DFT results

AlN₂Ti (R3̄m) by HSE06 -> computed VBM–CBM gap 0.00 eV
CaMgYZn (F4̄3m) by PBEsol -> computed VBM–CBM gap 0.00 eV
Co₅Ga₄Mn(110) (P4/mmm), 4.0 Å film by PBEsol -> computed VBM–CBM gap 0.00 eV
Ir₃MoTi₄(100) (I4/mmm), 10.9 Å film by MGGAC -> computed VBM–CBM gap 0.00 eV
MgBe2Te3 (Cc), (010) surface, 6.3 Å film by HSE06 -> computed VBM–CBM gap 2.44 eV
InScTe₂(112̄0) (R3̄m), 10.4 Å film by N12 -> computed VBM–CBM gap 0.00 eV
AgAu₂C₆Na₃ (C2/m) by r2SCAN+rVV10 -> computed VBM–CBM gap 1.05 eV
Sr2CuO2ClI (I4mm), (100) surface, 4.0 Å film by PBEsol -> computed VBM–CBM gap 0.00 eV
CHf₂N(110) (P4/nmm), 11.4 Å film by HSE06 -> computed VBM–CBM gap 0.00 eV
Au₂CuTi(110) (P4/mmm), 8.4 Å film by LDA -> computed VBM–CBM gap 0.00 eV
GaRh₂Ta(110) (P4/mmm), 4.1 Å film by HISS+SOC -> computed VBM–CBM gap 0.00 eV
AlCu₁₁(101̄0) (P6̄2m), 11.4 Å film by HSE06 -> computed VBM–CBM gap 0.00 eV
FeCo7 (P-6m2) by HSE06 -> computed VBM–CBM gap 0.00 eV
ordered AlTeCl₀.₅I₀.₅ (P1) by r2SCAN+D3(BJ) -> computed VBM–CBM gap 2.19 eV
RhY₆Zn₅(010) (Cmmm), 7.4 Å film by optPBE-vdW -> computed VBM–CBM gap 0.00 eV
Mo₄VW₈(101̄1) (R3̄m), 3.8 Å film by GAM -> computed VBM–CBM gap 0.00 eV
Li4SrAs2 (R-3m), (11-20) surface, 4.4 Å film by HISS -> computed VBM–CBM gap 1.36 eV
B1 PbS by WC -> computed VBM–CBM gap 0.32 eV [experiment: band gap = 0.42 eV (NaCl type)]
Al₄Ge₂La₃ (C2/m) by HSE06 -> computed VBM–CBM gap 0.00 eV
AlGeO₃ (P3̄1m) by HSE06 -> computed VBM–CBM gap 5.03 eV
S₅SeZn₆(101̄0) (P31m), 5.7 Å film by r2SCAN+SOC -> computed VBM–CBM gap 3.09 eV
AlCl₃ (R3̄) by rVV10 -> computed VBM–CBM gap 5.08 eV
Mn₃NaO₆(010) (C2/m), 4.2 Å film by PBEsol+DMFT -> computed VBM–CBM gap 0.00 eV
Ba2HfZrS6 (P4mm) by evGW@r2SCAN -> computed VBM–CBM gap 1.62 eV
L12 MnNi₃(311) (Pm3̄m), 6.3 Å film by vdW-DF -> computed VBM–CBM gap 0.00 eV [experiment: bulk MnNi3 (ordered fcc, Pm-3m): band gap = 0 eV (metallic, no gap)]
MgPb₃S₃Se (Cm) by HISS -> computed VBM–CBM gap 1.49 eV
ordered YTa₀.₅Nb₀.₅Se₄ (C2) by HSE06 -> computed VBM–CBM gap 0.48 eV
beta-PbO2 (P42/mnm), (110) surface, 7.1 Å film by GW (G₀W₀@PBEsol) -> computed VBM–CBM gap 1.12 eV [experiment: bulk PbO2 (β, P42/mnm): optical gap = 1.7 eV]
Li₂Na₂O₄Zr (C2/m) by r2SCAN -> computed VBM–CBM gap 4.09 eV
Sn₂SrZn₂(100) (P2₁/m), 9.4 Å film by HSE06 -> computed VBM–CBM gap 0.00 eV
BCr₂Pt₆(111) (Fm3̄m), 4.6 Å film by optB86b-vdW+SOC -> computed VBM–CBM gap 0.00 eV
LiMnIrO6 (P312) by HSE06 -> computed VBM–CBM gap 0.00 eV